Simulation summary

MACE-MPA-0 (machine-learned potential) run on tetragonal Mo₂AlSb₃ (No. 115) (remark: doubtful: the cell is unstable against strain in DFT) finished: polycrystalline shear modulus in the Voigt-Reuss-Hill approximation = 52.01 GPa, Hill-averaged Young's modulus = 138.8 GPa, elastic constant C11 = 196.5 GPa, elastic constant C12 = 165.8 GPa, elastic constant C13 = 88.25 GPa, elastic constant C33 = 192.6 GPa
PET-OMat-S (machine-learned potential) run on HfSn2GeO8 (Cmm2) finished: polycrystalline shear modulus in the Voigt-Reuss-Hill approximation = 91.35 GPa, Hill-averaged Young's modulus = 235.7 GPa, νH = 0.290, polycrystalline longitudinal sound velocity = 6.569 km/s, isotropic aggregate VS = 3.572 km/s, θD^el = 519.4 K
SevenNet-0 (machine-learned potential) run on tetragonal Ni₃Al₂Si (No. 123) finished: polycrystalline shear modulus in the Voigt-Reuss-Hill approximation = 32.86 GPa, Hill-averaged Young's modulus = 93.09 GPa, elastic constant C11 = 207.5 GPa, elastic constant C12 = 194.6 GPa, elastic constant C13 = 175.6 GPa, elastic constant C33 = 186.7 GPa
PET-OMat-S (machine-learned potential) run on tetragonal MgHfBi (No. 129) finished: polycrystalline shear modulus in the Voigt-Reuss-Hill approximation = 22.88 GPa, Hill-averaged Young's modulus = 60.93 GPa, elastic constant C11 = 94.45 GPa, elastic constant C12 = 66.89 GPa, elastic constant C13 = 25.51 GPa, elastic constant C33 = 119.5 GPa